Computed values

With PET-MAD-S 1.6 (machine-learned potential), we obtain for a 2D sheet of InSbTe3 (+1.5% biaxial strain in its plane) a strain energy of 3.532 meV per atom and an avg. in-plane σ_2D (tension > 0) of 1.159 N/m.
With PBEsol, we obtain for HfMoO5 in C2/m (-2.4% uniaxial strain along [100]) a strain energy of 3.387 meV per atom and an axial stress under uniaxial loading (tensile positive) of -2.219 GPa.
Calculations on ordered Cd0.25Hg0.75Se in P-43m (-1% biaxial strain in the (001) plane) with PET-MAD-S 1.6 (machine-learned potential) yield a strain energy of 0.578 meV per atom and an average in-plane normal stress (+ tensile, − compressive) of -0.326 GPa.
Calculations on PbSn4Te5 in I4/mmm (+3% biaxial strain in the (100) plane) with PET-MAD-S 1.6 (machine-learned potential) yield a strain energy of 12.22 meV per atom and an average in-plane normal stress (+ tensile, − compressive) of 1.932 GPa.
With PET-OMat-S (machine-learned potential), we obtain for GeO2 in C2/c (+1.6% biaxial strain in the (001) plane, other dimensions held) a strain energy of 2.064 meV per atom and an average in-plane normal stress (+ tensile, − compressive) of 1.211 GPa.
With PET-OMat-S (machine-learned potential), we obtain for Cr2Si in P-3m1 (-0.8% biaxial strain in the (11-20) plane) a strain energy of 1.345 meV per atom and an average in-plane normal stress (+ tensile, − compressive) of -2.313 GPa.
With LDA, we obtain for GeO8TiZr2 in Cm (+2% biaxial strain in the (100) plane) a strain energy of 6.953 meV per atom and an average in-plane normal stress (+ tensile, − compressive) of 4.221 GPa.
With PBEsol, we obtain for ordered NiGe0.5Si0.5 in Pmn21 (+1% biaxial strain in the (001) plane) (remark: doubtful) a strain energy of 1.976 meV per atom.
With GFN1-xTB (tight binding), we obtain for As6BGa5 in P3m1 (-1.5% biaxial strain in the (10-10) plane) a strain energy of 3.705 meV per atom and an average in-plane normal stress (+ tensile, − compressive) of -1.844 GPa.
With LDA, we obtain for ordered Ge0.375Si0.625 in P3m1 (-2% biaxial strain in the (0001) plane) a strain energy of 11.73 meV per atom and an average in-plane normal stress (+ tensile, − compressive) of -4.779 GPa.
With PET-OMAD-S (machine-learned potential), we obtain for zinc blende CSi (-1.5% uniaxial strain along [001]) a strain energy of 2.109 meV per atom and an axial stress under uniaxial loading (tensile positive) of -4.321 GPa.
Calculations on Cs2O3Pb in Cmcm (+3% biaxial strain in the (001) plane) with MACE-MPA-0+D3(BJ) (machine-learned potential) yield a strain energy of 9.220 meV per atom and an average in-plane normal stress (+ tensile, − compressive) of 1.966 GPa.
With PBE, we obtain for O8P2Te in Pnnm (+4.5% biaxial strain in the (001) plane) a strain energy of 13.68 meV per atom and an average in-plane normal stress (+ tensile, − compressive) of 4.152 GPa.
Calculations on As2Ga5P2Sb in R3m (-0.8% biaxial strain in the (10-10) plane) with PBE yield a strain energy of 1.166 meV per atom and an average in-plane normal stress (+ tensile, − compressive) of -0.988 GPa.
With PBEsol, we obtain for AlSb in F-43m (-1.5% uniaxial strain along [001]) a strain energy of 1.089 meV per atom and an axial stress under uniaxial loading (tensile positive) of -0.797 GPa.
Calculations on InN4ScY2 in I4/mmm (+1% biaxial strain in the (110) plane) with PBE yield a strain energy of 2.927 meV per atom and an average in-plane normal stress (+ tensile, − compressive) of 3.397 GPa.
Calculations on GeSi5N8 in I-4 (+4.5% biaxial strain in the (100) plane, other dimensions held) with GFN1-xTB (tight binding) yield a strain energy of 54.70 meV per atom and an average in-plane normal stress (+ tensile, − compressive) of 16.66 GPa.
With EAM (force field), we obtain for TaWMo6 in Pm (-1% biaxial strain in the (001) plane) a strain energy of 4.477 meV per atom and an average in-plane normal stress (+ tensile, − compressive) of -4.545 GPa.
Calculations on NbO8TaV2 in Imm2 (-2.4% uniaxial strain along [010]) with PET-OMat-S (machine-learned potential) yield a strain energy of 8.076 meV per atom and an axial stress under uniaxial loading (tensile positive) of -9.314 GPa.
Calculations on GeSi7 in P-43m (-3.6% biaxial strain in the (001) plane, other dimensions held) with GFN1-xTB (tight binding) yield a strain energy of 38.00 meV per atom and an average in-plane normal stress (+ tensile, − compressive) of -8.315 GPa.
Calculations on CSi7 in P-43m (+1.6% biaxial strain in the (111) plane) with Tersoff (force field) yield a strain energy of 6.647 meV per atom and an average in-plane normal stress (+ tensile, − compressive) of 3.838 GPa.
With revTPSS, we obtain for HfS6Zr2 in P-3m1 (-4.5% biaxial strain in the (0001) plane) a strain energy of 37.23 meV per atom and an average in-plane normal stress (+ tensile, − compressive) of -2.773 GPa.
Calculations on GeN2Zn in R3m (-0.8% biaxial strain in the (0001) plane) with PET-MAD-S 1.6 (machine-learned potential) yield a strain energy of 1.768 meV per atom and an average in-plane normal stress (+ tensile, − compressive) of -3.123 GPa.
With PET-OMAD-S+D3(BJ) (machine-learned potential), we obtain for ordered In0.5Ga0.5S in P-6m2 (+1% biaxial strain in the (0001) plane) a strain energy of 1.484 meV per atom and an average in-plane normal stress (+ tensile, − compressive) of 1.055 GPa.